DFT (PBE) run on Pd5Au2Tl (P4/mmm) finished: ΔH_f = -0.14 eV atom⁻¹
r2SCAN meta-GGA run on NaAg2PO4 (I-42m) finished: ε_elec from r2SCAN = 3.30
r2SCAN meta-GGA run on Lu3Rh4Ge4 (Immm) finished: ΔH_f = -0.94 eV atom⁻¹
r2SCAN meta-GGA run on CsLaIrO6 (P312) finished: largest local moment = 0.38 μ_B, magnetisation μ_0M = 0.00 T, E(lowest non-FM order) − E(FM) = -1 meV per magnetic atom
PBE+U linear response run on FeMoCl6 (Cc), transition: Curie finished: linear-response Curie–Weiss temperature Θ_CW = -254 K, width of the magnon spectrum calculated by linear response = 51 meV, spin-wave stiffness D from linear response = 177 meV Å²
HSE06 hybrid DFT run on Mn3SiN4 (I-42m) finished: bandgap calculated with the HSE06 hybrid functional = 0.00 eV
r2SCAN meta-GGA run on CuFeO(AsO4) (C2/c) finished: maximum altermagnetic spin splitting = 0.34 eV, avg. altermagnetic splitting ΔE_avg = 0.062 eV, altermagnetic (AM) stabilisation energy ΔE = min(E_non-AM) − min(E_AM) = 20.9 meV per magnetic atom
r2SCAN meta-GGA run on NaBi2VO6 (P21) finished: magnetic moment per atom = 0.00 Bohr magnetons per atom